Calculated properties

## Pd2NiSiGe3 (Cm)
HSE12s results
remark: doubtful: it includes the strain energy of another functional's geometry
energy relative to the composition-weighted average of Pd₂NiGe₄ and Pd₂NiSi₄ in their R-3m forms: 7.536 meV per atom